First-principles data

Calculations on a Cl atom occupying a S lattice site (Cl_S) in a sheet of SnS2 (substituted fraction x = 1/24) with DFT-r2SCAN yield a calculated widest gap near the Fermi level of 1.866 eV and a calculated gap between filled and empty levels of 0.000 eV.